Task: estimate the r²SCAN result for an O atom (bonded to 1 In, 1 Ga and 1 Zn; 2.82 Å from the defect) at an O vacancy holding two H (charge 0; as two H on metals; the missing O was bonded to 1 In and 2 Ga; nearest metals Ga at 1.6 Å, In at 2.2 Å, Ga at 2.5 Å, Zn at 2.9 Å and Ga at 3.6 Å) in a-InGaZnO4 at a low density of 5.53 g/cm³ (remark: such values missed their lab check; a learned potential made the glass).
Answer: C_Q(¹⁷O) -4.39 MHz and EFG asymmetry parameter η 0.51